indium-gallium-zinc-oxygen glass (14.3 at.% In, 14.3 at.% Ga, 14.3 at.% Zn and 57.1 at.% O), Pt substitutional on In, site average by HSE06 (remark: this method missed its lab check; a learned potential made the glass) → E_vert(0→+1) referenced to the valence band maximum 0.44 eV, vertical transition level (0 → +1), depth below the conduction band minimum 2.25 eV, E_vert(-1→0) referenced to the valence band maximum 1.08 eV, vertical transition level (-1 → 0), depth below the conduction band minimum 1.61 eV, E_vert(-2→-1) referenced to the valence band maximum 1.51 eV, vertical transition level (-2 → -1), depth below the conduction band minimum 1.23 eV
aluminum-oxygen glass (40 at.% Al and 60 at.% O), Co substitutional on Al, site average by HSE06 (remark: this method missed its lab check; a learned potential made the glass) → E_vert(+1→0) referenced to the valence band maximum 2.05 eV, vertical transition level (+1 → 0), depth below the conduction band minimum 3.43 eV, E_vert(0→-1) referenced to the valence band maximum 3.55 eV, vertical transition level (0 → -1), depth below the conduction band minimum 1.91 eV, E_vert(-1→0) referenced to the valence band maximum 0.78 eV, vertical transition level (-1 → 0), depth below the conduction band minimum 4.69 eV
Si3N4 glass, Si-on-N antisite defect, site average by HSE06 (remark: this method missed its lab check in oxides; a learned potential made the glass) → E_vert(+2→+1) referenced to the valence band maximum 1.42 eV, vertical transition level (+2 → +1), depth below the conduction band minimum 2.89 eV, E_vert(0→+1) referenced to the valence band maximum 1.12 eV, vertical transition level (0 → +1), depth below the conduction band minimum 3.09 eV, E_vert(0→-1) referenced to the valence band maximum 3.48 eV, vertical transition level (0 → -1), depth below the conduction band minimum 0.73 eV
amorphous Si2N2O, Ge on Si's site, mean over sites by HSE06 (remark: this method missed its lab check in oxides; a learned potential made the glass; only 1 of 6 sites gave a value) → E_vert(0→-1) referenced to the valence band maximum 5.14 eV, vertical transition level (0 → -1), depth below the conduction band minimum -0.52 eV